Calculated properties

compound; space group; theory; real relative permittivity (n² − k²) at 633 nm; imaginary part of the relative permittivity at 633 nm
RhAuSn₄; P4/mmm; r2SCAN; -5.9; 30
Ni8In2As; P4/mmm; r2SCAN; -11; 17
Zr₃Pd₃Zn₂; P6₃/mcm; r2SCAN; 2.8; 23
Ca₂Ni₂P; C2/c; r2SCAN; 1.8; 15
Ba3Au2Zn4; C2/m; r2SCAN; -9.5; 11
V₂AsN; P6₃/mmc; r2SCAN; 1.8; 27
SrPt₅Ga₃; Cmcm; r2SCAN; -4.0; 19
Sc₄Ir₃Ag; R3̄m; r2SCAN; -6.9; 14
Pd6AgGa; P4/mmm; r2SCAN; -9.3; 18
In2Ga3Bi2; C2/m; r2SCAN+rVV10; -28; 26
TaNbVMo; Imm2; r2SCAN; -1.9; 25
Ho₂Pd₂In; P4/mbm; r2SCAN; -2.4; 14
YNi₂Ge₂; I4/mmm; r2SCAN; 0.30; 9.6
Sr₂Cu₄ZnGa₃; P4̄m2; r2SCAN; -13; 17
Ca₂Pt₄Sn₃; Cmce; r2SCAN; -7.3; 12
Zr₄MnIr₃; I4/mmm; r2SCAN; -5.2; 19
Ca₃RhSn; Fmmm; r2SCAN; -4.0; 17
YNiSb; P6₃/mmc; r2SCAN; 0.12; 14
Ag₄Au₄Ga; I4/mmm; r2SCAN; -17; 6.2
SrRhC2; Amm2; r2SCAN; 11; 13
TiNbCP; P6₃mc; r2SCAN; 3.5; 19
Sr₃Pd₂Cu₄; C2/m; r2SCAN; 0.89; 12
Hf₂AuZn₆; P3̄m1; r2SCAN; -3.5; 17
Ru₂AlSi; P4/mmm; r2SCAN; 4.6; 3.9